Computed values

Na2YAgI2Br4 (P1) | DFT-LDA | mean electron mass 0.88 electron masses
RbSnScF6 (rubidium tin scandium fluoride) (P1) | DFT (PBEsol) | mean electron mass 0.99 electron masses
Mg4ZnS2Te3 (Imm2) | DFT (PBEsol) | mean electron mass 0.19 electron masses
LaNaOS (P4/nmm) | DFT (r2SCAN) | mean electron mass 0.67 electron masses